DFT results

low-density a-InGaZnO4 (ρ = 4.75 g/cm³), O atom (neighbours Ga at 1.84 Å (which has 4 O), In at 2.16 Å (3 O), In at 2.19 Å (6 O); 2.89 Å from the defect) at an O vacancy (charge +1; the missing O was bonded to 2 In and 1 Zn; nearest metals In at 2.1 Å, Zn at 2.5 Å, In at 2.5 Å, Ga at 3.1 Å and Ga at 3.6 Å); r2SCAN (remark: a learned potential made the glass; this form is never the stable one in HSE06); net s spin on the atom (in its PAW sphere): 0.011 electrons; net p spin on the atom (in its PAW sphere): 0.053 electrons